crystal; symmetry; case; method; remark; WF [eV]
Fe2Ge; -; (10-10) film, about 11 Å thick, with Co for the outermost Fe; r²SCAN; -; 4.68
Ca2RhAl3; P63/mmc; (10-10) surface, 14.4 Å film; r²SCAN; -; 2.91
RuCuZn2; Fm-3m; (110) surface, 8.3 Å film; rev-vdW-DF2; -; 4.78
YPo; Fm-3m; (001) surface, 9.4 Å film; TM; doubtful; 2.93